DFT results

formula  case  functional  remark  2D membrane stress in the armchair (AC) direction (+ tensile, − compressive) [N/m]  stress along the zig-zag direction (2D, positive for tension) [N/m]
an SnS-type monolayer of SnSe  at +2% biaxial strain, relaxed from a polar start  r2SCAN meta-GGA  not checked against measurements  0.57  1.00